Simulation summary

Within PET-OMAD-S (machine-learned potential), TiMoCN (space group P3m1, no. 156) (-2.4% (10-10) biaxial strain) is found to have an E_strain of 23.63 meV/atom and a mean in-plane stress (negative in compression) of -16.32 GPa. Within PBE+D3(BJ), ordered W0.5Mo0.5SSe (space group P3m1, no. 156) (biaxially strained by +3% in the (0001) plane, cell otherwise fixed) is found to have an E_strain of 25.23 meV/atom and a mean in-plane stress (negative in compression) of 6.976 GPa. Within BLYP, Mg2ZnO3 (space group P-3m1, no. 164) (-3.6% uniaxial deformation along [0001], cell otherwise fixed) is found to have an E_strain of 13.30 meV/atom and a uniaxial stress (+ tensile, − compressive) of -11.56 GPa. Within LDA+U, ordered Hf0.5Ti0.5O2 (space group I-4m2, no. 119) (+1% (001) biaxial strain) is found to have an E_strain of 2.408 meV/atom and a mean in-plane stress (negative in compression) of 3.166 GPa. Mn5Si3 (space group P63/mcm) (+3% biaxial strain in the (0001) plane) was studied in PET-OMat-S (machine-learned potential), where its E_strain equals 16.50 meV/atom and its mean in-plane stress (negative in compression) equals 5.874 GPa. AgCu2Al3 (space group Fmm2, no. 42) (biaxially strained by +1.6% in the (001) plane, cell otherwise fixed) was studied in EAM (force field), where its E_strain equals 4.995 meV/atom and its mean in-plane stress (negative in compression) equals 3.012 GPa. ordered Hf0.6Zr0.4N (space group Immm, no. 71) (-3% strain applied along the [010] axis) was studied in PET-OMAD-S (machine-learned potential), where its E_strain equals 19.46 meV/atom and its uniaxial stress (+ tensile, − compressive) equals -18.91 GPa. Within GFN1-xTB (tight binding), SnSi5Ge6 (space group Pmm2, no. 25) (-1.5% strain applied along the [010] axis) is found to have an E_strain of 1.667 meV/atom and a uniaxial stress (+ tensile, − compressive) of -1.530 GPa. MgZnO2 (space group R-3m) (-1.5% biaxial strain in the (0001) plane) was studied in PET-OMat-S (machine-learned potential), where its E_strain equals 4.800 meV/atom and its mean in-plane stress (negative in compression) equals -5.286 GPa. Within PET-OMat-S (machine-learned potential), zinc-blende InSb (-1% (111) biaxial strain) is found to have an E_strain of 1.857 meV/atom and a mean in-plane stress (negative in compression) of -0.836 GPa. Within CHGNet 0.3.0 (machine-learned potential), Zr3CN2 (space group Immm, no. 71) (-1% strain applied along the [001] axis) is found to have an E_strain of 0.656 meV/atom and a uniaxial stress (+ tensile, − compressive) of -1.790 GPa. Sr2AlTaO6 (space group P4/mmm, no. 123) (+0.75% (110) biaxial strain) was studied in DFT (PBEsol), where its E_strain equals 1.310 meV/atom and its mean in-plane stress (negative in compression) equals 2.580 GPa. ordered AlP0.25As0.25Sb0.5 (space group Cm, no. 8) (+2% (100) biaxial strain) was studied in MACE-MPA-0+D3(BJ) (machine-learned potential), where its E_strain equals 7.948 meV/atom and its mean in-plane stress (negative in compression) equals 2.514 GPa. GaAlNAs (space group Pmm2, no. 25) (+1.5% uniaxial deformation along [100], cell otherwise fixed) was studied in DFT (PBE), where its E_strain equals 1.784 meV/atom and its uniaxial stress (+ tensile, − compressive) equals 2.425 GPa. Within PET-OMat-S (machine-learned potential), HfNbTi2Si4 (space group Pmmm) (+0.8% biaxial strain in the (100) plane) is found to have an E_strain of 1.189 meV/atom and a mean in-plane stress (negative in compression) of 1.504 GPa. In5Al2N7 (space group C2) (-1.6% biaxial strain in the (001) plane) was studied in GFN1-xTB (tight binding), where its E_strain equals 3.211 meV/atom and its mean in-plane stress (negative in compression) equals -2.049 GPa. ordered NbAs0.5P0.5 (space group Cc, no. 9) (+1.6% (001) biaxial strain) was studied in MACE-MPA-0 (machine-learned potential), where its E_strain equals 9.141 meV/atom and its mean in-plane stress (negative in compression) equals 5.364 GPa. Within PET-MAD-S 1.6 (machine-learned potential), GeSi5 (space group I-4m2, no. 119) (-0.5% (110) biaxial strain) is found to have an E_strain of 0.414 meV/atom and a mean in-plane stress (negative in compression) of -0.685 GPa. Within PET-OMAD-S (machine-learned potential), Ga8As5Sb3 (space group Cm) (+1.5% uniaxial strain along [001]) is found to have an E_strain of 1.458 meV/atom and a uniaxial stress (+ tensile, − compressive) of 1.263 GPa. FeCoNi (space group P3m1) (+1.5% biaxial strain in the (0001) plane, other dimensions held) was studied in MEAM (force field), where its E_strain equals 6.897 meV/atom and its mean in-plane stress (negative in compression) equals 6.250 GPa. Within PET-OMat-S (machine-learned potential), ordered PbZr0.5Ti0.5O3 (space group P4mm, no. 99) (-1% (001) biaxial strain) is found to have an E_strain of 1.067 meV/atom and a mean in-plane stress (negative in compression) of -1.093 GPa. Pb2SeSO6 (space group Pm, no. 6) (-1% (010) biaxial strain) was studied in SevenNet-0 (machine-learned potential), where its E_strain equals 0.809 meV/atom and its mean in-plane stress (negative in compression) equals -0.812 GPa. CSi2N4 (space group P21/m) (-1% uniaxial strain along [010]) was studied in GFN1-xTB (tight binding), where its E_strain equals 1.149 meV/atom and its uniaxial stress (+ tensile, − compressive) equals -3.952 GPa. Within MACE-MPA-0 (machine-learned potential), Mn2Fe3Ni5 (space group P2/m) (+3% biaxial strain in the (001) plane, other dimensions held) is found to have an E_strain of 21.22 meV/atom and a mean in-plane stress (negative in compression) of 9.023 GPa. Within PET-OMat-S (machine-learned potential), TiNbV2N4 (space group P3m1, no. 156) (biaxially strained by -4.5% in the (0001) plane, cell otherwise fixed) is found to have an E_strain of 95.21 meV/atom and a mean in-plane stress (negative in compression) of -34.29 GPa. Within DFT (PBEsol), HfZrSe4 (space group I-4m2) (-1.5% uniaxial strain along [001]) is found to have an E_strain of 0.664 meV/atom and a uniaxial stress (+ tensile, − compressive) of -0.592 GPa. VNbO4 (space group Cmmm) (+1% biaxial strain in the (100) plane) was studied in MACE-MPA-0 (machine-learned potential), where its E_strain equals 2.729 meV/atom and its mean in-plane stress (negative in compression) equals 3.701 GPa. Within DFT (PBE), Na3As-type Rb3As (space group P6_3/mmc, no. 194) (+2% (0001) biaxial strain) is found to have an E_strain of 2.721 meV/atom and a mean in-plane stress (negative in compression) of 0.464 GPa. Within MACE-MPA-0 (machine-learned potential), CuAl2 (space group I4/mmm) (+1.2% biaxial strain in the (001) plane) is found to have an E_strain of 1.811 meV/atom and a mean in-plane stress (negative in compression) of 1.628 GPa. ordered Cd0.25Mg0.75S0.75Te0.25 (space group P3m1, no. 156) (-1% (0001) biaxial strain) was studied in PET-MAD-S 1.6+D3(BJ) (machine-learned potential), where its E_strain equals 1.412 meV/atom and its mean in-plane stress (negative in compression) equals -0.898 GPa. ordered InTe0.25Se0.375S0.375 (space group P3m1, no. 156) (+1.6% uniaxial deformation along [1-100], cell otherwise fixed) was studied in PBE+D3(BJ), where its E_strain equals 1.395 meV/atom and its uniaxial stress (+ tensile, − compressive) equals 0.960 GPa. Within DFT (PBEsol), Ta3VO10 (space group Pm, no. 6) (biaxially strained by +1.5% in the (100) plane, cell otherwise fixed) is found to have an E_strain of 8.994 meV/atom and a mean in-plane stress (negative in compression) of 6.939 GPa.